Simulation summary

hydroxyl-covered monoclinic ZrO2(-111) with a bridging OH density of 4.5 × 10¹⁴ cm⁻², Co atom (bonded to 7 C) of intact adsorbed CoCp(CO)2, coverage 0.75 × 10¹⁴ cm⁻² | r2SCAN+rVV10 | minimum bond distance r_min(Co–C) 1.70 angstrom | Co-C bond length (max) 2.09 angstrom | vertical distance above the highest heavy atom of the adsorbate-free surface 2.3 angstrom
bare Ru(0001), Co atom (bonded to 4 C and Co, and to 2 Ru of the surface; one of 2 alike) of intact adsorbed dicobalt hexacarbonyl tert-butylacetylene, coverage 0.63 per nm² | r2SCAN+rVV10 (remark: partly dissociated, with a bond stretched by over 18%) | minimum bond distance r_min(Co–C) 1.75 angstrom | Co-C bond length (max) 2.01 angstrom | Co-Co bond distance 2.63 angstrom | shortest Co(adsorbate)–Ru(surface) bond length 2.58 angstrom | longest adsorbate–surface Co–Ru bond 2.63 angstrom | vertical distance above the highest heavy atom of the adsorbate-free surface 2.3 angstrom